HSE06 predicts that the Pb_{In} defect in In2GeSiO7 in Cm (on 1 of 6 sublattice sites) has a calculated maximum bandgap in the neighbourhood of the Fermi energy of 1.899 eV, a calculated HOMO-LUMO energy gap ΔEHL of 0.926 eV, a total magnetic moment per cell of 1 μB and a maximum local spin moment of 0.215 μB.

PBEsol predicts that a (001)-oriented slab of Ni4Au2Si7 (thickness of about 8 Å, with substitution of the outermost Ni by Co) has a work function φ of 4.88 eV.

HSEsol predicts that a (110)-oriented surface of Y2CoZn in P4/mmm (slab thickness = 7.2 Å) has a calculated Eg of 0.00 eV.

PBEsol predicts that ordered Hg0.25Mg0.625Cd0.125Te in Pm has an average bond length from Cd to its 4 closest atoms of 2.819 angstrom and an average bond length from Mg to its 4 closest atoms of 2.790 angstrom.

Stillinger-Weber (force field) predicts that CdZn2STe2 in P3m1 has a C44 of 24.60 GPa, a Poisson's ratio from the Hill-averaged bulk and shear moduli of 0.303, a speed of sound (longitudinal, polycrystalline) of 4.198 km s⁻¹, a vt (polycrystal) of 2.231 km s⁻¹ and a Debye temperature ΘD from the average sound velocity of 246.9 K.

PBEsol predicts that the Cd_{Au} defect in Ni2AuSn4 in R-3m (on 1 of 4 sublattice sites) has an energy of substitution of 0.65 eV.

PBEsol gives a (110)-oriented surface of Ni4InSb in Cmcm (slab thickness = 10.9 Å) a work function φ of 4.47 eV.

HSE06 predicts that Zn substituting for Cu in CuAl2O4 in I41/amd (1 in 4) has a total magnetic moment per cell of 3 μB and a maximum local spin moment of 0.821 μB.